| Formula | Space group | Method | Remark | Energy of mixing from Pb4SnSe3Te2 and Pb4SnSe3S2 in the R3m structure [meV/atom] |
|---|---|---|---|---|
| Pb8Sn2Se6Te3S | Pm | HSE06 hybrid DFT | doubtful: it includes the strain energy of another functional's geometry | 7.477 |
| Pb4SnSe3TeS | Pm | MN15 | doubtful: it includes the strain energy of another functional's geometry | 15.33 |